compound, symmetry, case, method, remark, result, measured
Cd2HgSSe2, Imm2, "(100) surface, 8.5 Å film", PBE+D3(BJ), doubtful: it includes the strain energy of another functional's geometry, surface energy 0.4 J/m2, -
cubic TiMg, Pm3̄m, "(110) face, 11.8 Å thin film", r²SCAN, -, surface energy 1.5 J/m2, -
cubic BeFeCoSi, F4̄3m, "(110) face, 7.5 Å thin film", GGA-PBE, doubtful, work function 4.6 eV, -
monoclinic Na₃LiNb₄O₁₂, C2, -, SCAN, doubtful: it includes the strain energy of another functional's geometry, formation energy -2.6 eV/atom, -
α-tantalum hemicarbide, P3̄m1, -, PET-OMat-S (machine-learned potential), -, formation energy -0.6 eV/atom, formation enthalpy -51 kcal/mol (298 K)
trigonal InAlNSb, P3m1, "(112̄0) face, 5.8 Å thin film", r²SCAN, -, electron affinity 4.8 eV, -
tetragonal Sr₂TiTaO₆, P4/mmm, -, vdW-DF-C09, -, density of states within about 0.4 eV of the Fermi level 0.198 states/eV per atom, -
rhombohedral CaCdSn₂O₆, R3, -, GGA-PBE, -, formation energy -1.8 eV/atom, -